crystal, space group, case, method, remark, result
pristine Ir(111), -, "band of the symmetric N-C stretch of CH3 bonded to N (one mode per cell) at the reacting site after the step SiMe3* → SiMe2* + Me* (earlier: SiMe3(NMe2) dissociates at its bond to NMe2), computational cell 1.0 nm² in area", DFT-PBEsol, the product may have lower forms, mean length of the bonds involved in the stretch 1.463 Å
ruthenium dioxide, "P42/mnm, no. 136", "B interstitial (B_i), P_B2H6 = P_H2 = 1 bar, solid solution only, compounds not considered", PBEsol on rescaled r2SCAN geometries, "not checked against measurements; run without spin, though r2SCAN would give the crystal moments; beyond the dilute limit, so only a formal value", log₁₀ solubility of B (B/host atomic ratio) at 100 °C 26.9; log₁₀ solubility of B (B/host atomic ratio) at 400 °C 17.0; log₁₀ solubility of B (B/host atomic ratio) at 800 °C 12.5
amorphous In-Ga-Zn oxide (In:Ga:Zn = 3:1:1), -, "In atom (neighbours O at 2.13, 2.16, 2.19, 2.20, 2.22 and 2.53 Å; nearest metal Zn at 3.24 Å; 5.16 Å from the defect) at an O vacancy holding one H (charge 0; as H on metal; the missing O was bonded to 2 In and 1 Zn; nearest metals In at 1.9 Å, Zn at 2.0 Å, In at 2.5 Å, Ga at 3.3 Å and In at 3.5 Å)", DFT (r2SCAN), a learned potential made the glass; it may ionize in a larger cell; this form is never the stable one in HSE06, atomic s spin population ρs in the PAW sphere 0.005 electrons; p spin population ρp inside the atom's PAW sphere 0.002 electrons; d-projected spin population within the atomic PAW sphere 0.000 electrons
"substitutional nitrogen (N_O) near the interface in an amorphous Al2O3-on-InGa3Zn2O8 stack, both layers amorphous", -, "2.5 Å into the amorphous InGa3Zn2O8 from interface 1, at a site bonded to 2 Ga + 2 Zn, Fermi level at the VBM of amorphous InGa3Zn2O8, against N2 molecules and O2 molecules", DFT (r2SCAN), one site in one model; includes a wider rearrangement of the stack; not converged with the cell's size; an unsure charge correction; not checked against measurements, E_f (q = +5) -2.22 eV; E_f (q = +4) -0.11 eV; E_f (q = +3) 1.03 eV; E_f (q = +2) 2.14 eV
hydroxylated m-ZrO2(-111) at a bridging OH coverage of 4.5 nm⁻², -, "C atom (bonded to 3 H and Ga; C-Ga 2.00 Å; one of 2 alike) of intact adsorbed GaMe3, coverage = 0.75/nm2", HSE06 ΔSCF on r2SCAN+rVV10 geometries, "its lab check passed, but had no case like this; a bond of the surface opens", "C 1s BE (vs. E_vac of the adsorbate-free surface, one-point calibration to experiment) 287.86 eV"
CH2OH/Rh(211) (methylcyclopentadienyl precoverage 1.7 nm⁻²), -, slab area 1.78 × 10⁻¹⁴ cm² per cell, RPBE//rev-vdW-DF2, the same calculation in rev-vdW-DF2 missed its lab check on clean surfaces; the layer has a lower arrangement that the search missed, "energy of formation from CH4(g), H2O(g) and H2(g) 1.57 eV"
HfZrO4, Pc, "W on Hf's site next to interstitial H, polar orthorhombic phase, Hf and Zr in alternate (001) planes, charge -2, spin 1/2, about C1 symmetry, nucleus: H with 1 W at 1.71 Å, 1 Zr at 2.16 Å and 1 Hf at 2.21 Å, part of the defect, 1.71 Å from the atom with the most spin", DD-PBE0 on HSE06 geometries, -, ¹H isotropic hyperfine coupling constant -31.2 MHz; ¹H anisotropic hyperfine constant b (A∥ = a + 2b) 10.3 MHz; Voronoi spin population of the atom 0.030 electrons
hafnium, "P63/mmc, no. 194", Si at a substitutional site (SiHf), DFT (r2SCAN), -, local magnetic moment on Si 0 μB; defect relaxation volume -11.7 Å^3; minimum Si-Hf distance 3.04 Å
Ba-doped tetragonal (P42/nmc) Hf0.5Zr0.5O2 with Ba on 6.25% of cation sites and compensating vacancies on 3.12% of O sites, -, "epitaxially strained to the (111) plane of the polar phase at 0% biaxial strain, in its own lowest-energy orientation, single Hf15Zr15Ba2O62 SQS", r2SCAN+rVV10, "the tetragonal cell is distorted, and is tetragonal only on average", mean atomic charge of Ba from Bader analysis 1.55 e; mean atomic charge of Hf from Bader analysis 2.73 e; mean atomic charge of Zr from Bader analysis 2.69 e; mean atomic charge of O from Bader analysis -1.36 e
single-silanol α-cristobalite SiO2(101) (4.9 nm⁻²) dosed with 4.9 nm⁻² HCl, -, "one impact of a neutral 50 eV Ar atom, incident along the normal, aimed at a point 0.1 Å from the highest Si atom, on a line that passes 1.42 Å from Cl 2.3 Å above the top and 0.07 Å from H 0.8 Å above the top, slab at 0 K, at the moment of the greatest force on the projectile", DFT (r2SCAN), "not checked against measurements; one trajectory, not a mean", potential energy V (zero for the slab at rest with the projectile far away) 12.70 eV
zinc blende ZnS, -, "As interstitial (As_i), Δμi = 0 for all elements, relative to the elemental phases", hybrid DFT (HSE06), a lower state may be missing; the guest may have taken a host atom's site; not checked against measurements, "E_f(q = +3, EF = E_VBM) 1.38 eV; E_f(q = +2, EF = E_VBM) 2.03 eV"
missing O atom near the interface of amorphous Al2O3 with amorphous SiO2, -, "0.9 Å into the amorphous SiO2 from interface 1, total charge 0, reaction: Si-Si + H2O → Si-OH + H-Si", r2SCAN+rVV10, "one path at one site in one model; an end point may not be fully relaxed; more than one step, with one saddle converged; not checked against measurements", ETS − EIS 1.94 eV
Al(N(CH3)2)3 adsorbed on Al/Ni-terminated NiAl(110) precovered with 2.4 acac per nm², -, "1.64 nm² cell, acac: acetylacetonate", r2SCAN+rVV10//rev-vdW-DF2, "a rough estimate, and no saddle", "energy for the molecule to squeeze through the adlayer, with the gas-phase molecule as zero 0.02 eV"
Hf(NH2)F4 adsorbed on HfN(100) exposing both Hf and N atoms, -, -, optB88-vdW//rev-vdW-DF2, the same calculation in rev-vdW-DF2 missed its lab check, "formation energy relative to Hf(s), HF(g), NH3(g) and H2(g) -12.45 eV"
the gas-phase protolysis SiHCl2F + HF → SiCl2F2 + H2, -, -, r2SCAN-D4//ωB97X-D3(BJ), the same calculation in ωB97M-V missed its lab check on activation energies, activation enthalpy at 298 K relative to the separated reactants on the singlet surface 110.8 kJ mol⁻¹
ordered Ga0.125Al0.875N, "Cm, no. 8", "Sr-on-Ga substitution (SrGa), ordered alloy", hybrid DFT (HSE06), a charge may not be stable; a lower state may be missing; the host's gap may be too narrow; not checked against measurements, transition level ε(2+/+) measured from the VBM 0.16 eV; transition level ε(2+/+) measured down from the CBM 5.07 eV